Calculated properties

r²SCAN+D4 run on baddeleyite-type niobium(V) oxynitride in P21/c, monoclinic finished: formation energy = -2.06 eV/atom
r²SCAN run on BaNi2 in P6/mmm, hexagonal finished: formation energy = 0.14 eV/atom
r²SCAN+rVV10 run on YBr3(ClO2)2 in P2/c, monoclinic finished: density = 3.71 g/cm³, cohesive energy = 3.10 eV/atom
r²SCAN run on ordered CsK0.5Li1.5Sb in R3m, rhombohedral finished: volume = 37.7 Å³/atom
r²SCAN+rVV10 run on CsNaSn2O3 in R32, rhombohedral finished: volume = 22.4 Å³/atom
r²SCAN+rVV10 run on BaC2O2N2 in R-3 finished: volume = 13.8 Å³/atom
r²SCAN run on Pt5GaP in P4/mmm, tetragonal finished: volume = 15.1 Å³/atom
r²SCAN run on Hf2ZrS6 in P-31m, trigonal finished: density = 4.98 g/cm³, energy above competing phases = 0 meV/atom, cohesive energy = 5.82 eV/atom
r²SCAN+rVV10 run on ordered CrSI0.5Br0.5 in Pmm2, orthorhombic (remark: the magnetic order is undecided) finished: net magnetic moment = 1.00 μB/atom
optB86b-vdW run on TlScO2 in Pmmn, orthorhombic finished: density = 7.10 g/cm³, energy above competing phases = 33 meV/atom
r²SCAN run on K2BaSnTe4 in I-42m, tetragonal finished: formation energy = -1.16 eV/atom
GGA-PBEsol run on Na2Ca(CO3)2 in P1, triclinic finished: theoretical least direct gap = 4.34 eV
r²SCAN+D4 run on BiCd2As3Cl4 in Pm, monoclinic finished: formation energy = -0.82 eV/atom
PBEsol, harmonic run on BaAl2O4 in P6322 finished: lowest optical phonon at Γ (negative if imaginary) by PBEsol = 41 cm⁻¹, highest phonon at Γ without the LO shift by PBEsol = 956 cm⁻¹, lowest phonon among the waves that double the cell (negative if imaginary) by PBEsol = -76 cm⁻¹, most imaginary phonon (negative, or 0 if there is none) by PBEsol = -76 cm⁻¹, top of the phonon spectrum by PBEsol = 965 cm⁻¹
linear response in PBEsol run on Ta2GaC MAX phase in P63/mmc finished: electron-phonon coupling λ = 0.39
r²SCAN+rVV10 with independent particles and HSE06's gap run on tellurium(I) iodide in C2/m, monoclinic finished: electronic permittivity by independent particles = 12.13, spread of the onset of absorption between polarisations = 0.54 eV, limiting solar efficiency of a film 500 nm thick = 22.0 %, absorption coefficient at 589 nm = 33.15 per μm; vs experiment: TeI (α, P-1): electronic permittivity = 12